Formula, Symmetry, Case, Functional, Remark, Result, experimental value
beta-Ge3N4, -, "Al substitutional on Ge, 1/12 substitution", PBEsol, "doubtful: the moment doesn't fit the electron count, so bands are partly filled on this k-mesh", calculated maximum gap around the Fermi energy 2.138 eV; calculated HOMO-LUMO gap 0.000 eV, -
ZnCdSeTe, "R3m, No. 160", "neutral Cd antisite on the Zn site, periodic cell with 28 atoms", PBE, -, calculated maximum gap around the Fermi energy 0.915 eV; calculated HOMO-LUMO gap 0.915 eV, -
W4S5Se3, P3m1, "Ta substituting for W (site 4 of 4), 1 in 12", LDA, -, calculated maximum gap around the Fermi energy 0.263 eV; calculated HOMO-LUMO gap 0.000 eV, -
AlScCO, "R-3m, No. 166", -, mBJ, -, calculated maximum gap around the Fermi energy 1.067 eV; calculated HOMO-LUMO gap 1.067 eV, -
potassium zinc phosphide (K4ZnP2), "R-3m, No. 166", -, r2SCAN, -, calculated maximum gap around the Fermi energy 1.330 eV; calculated HOMO-LUMO gap 1.330 eV, -
AlGaPAs, "Pmm2, No. 25", "Zn substitutional on Ga, 1/8 substitution", r2SCAN, -, calculated maximum gap around the Fermi energy 1.488 eV; calculated HOMO-LUMO gap 0.000 eV, -
ordered Si0.875Ge0.125, "Cm, No. 8", "neutral Ge vacancy, periodic cell with 32 atoms", PBEsol, "doubtful: the cell, or its vacuum, may be too small for this result", calculated maximum gap around the Fermi energy 0.236 eV; calculated HOMO-LUMO gap 0.236 eV, -
Hf3ZrO8, I-42m, "neutral Hf vacancy (site 2 of 2), 48-atom cell", PBE, -, calculated maximum gap around the Fermi energy 3.805 eV; calculated HOMO-LUMO gap 0.161 eV, -
Al2In3As4Sb, "P1, No. 1", "Ge substitutional on In (site 1 of 3), 1/9 substitution", LAK, -, calculated maximum gap around the Fermi energy 0.655 eV; calculated HOMO-LUMO gap 0.000 eV, -
kesterite-type SnZnCu2Se4, -, -, PBE+D3(BJ), -, calculated maximum gap around the Fermi energy 0.490 eV, band gap 1.0 eV (direct)
SnMg2SiN4, "Pc, No. 7", "neutral Mg self-interstitial, periodic cell with 32 atoms", PBEsol, -, calculated maximum gap around the Fermi energy 1.049 eV; calculated HOMO-LUMO gap 1.049 eV, -
GeS, -, "Al substitutional on Ge in a sheet, 1/16 substitution", PBE, -, calculated maximum gap around the Fermi energy 1.295 eV; calculated HOMO-LUMO gap 0.000 eV, -